Computed values

DFT (LDA) gives tetragonal Sn3Si7 [I-4m2, No. 119] (-1.5% biaxial strain in the (001) plane, other dimensions held) an electronic DOS in a window of about ±0.2 eV centered on the Fermi energy of 0.156 states/eV per atom, a strain energy of 5.996 meV per atom and an average in-plane stress (tensile positive) of -2.725 GPa.

hybrid DFT (HSE06) predicts that tetragonal CuCo4Zr5 [P4/mmm, No. 123] has an electronic DOS in a window of about ±0.2 eV centered on the Fermi energy of 0.695 states/eV per atom.